{"compound": "zinc oxide (ZnO)", "system": "complex of a vacancy on the O sublattice and a Li dopant on a Zn site", "method": "hybrid DFT (HSE06)", "remark": "shallow levels aren't counted", "maximum stable charge [e]": 1, "lower limit of the stable charge-state range [e]": -1}
{"compound": "calcium gallium nitride (CaGaN)", "space_group": "P4/nmm", "system": "(100) face, terminated by a half layer of CaGaN over CaGaN", "method": "DFT (r2SCAN)", "outward displacement of the outermost Ca atoms relative to the slab centre [angstrom]": -0.15, "outward displacement of the outermost Ga atoms relative to the slab centre [angstrom]": -0.07, "outward displacement of the outermost N atoms relative to the slab centre [angstrom]": -0.25}